{"compound": "YAgTe2", "space_group": "P-421m", "method": "r2SCAN+rVV10", "mean atomic volume [Å³/atom]": 29}
{"compound": "KNp₂Se₆", "space_group": "Immm", "method": "r2SCAN", "largest atom-resolved magnetic moment [Bohr magnetons]": 3.44, "modulus of the electron spin polarization P(E_F) [%]": 100}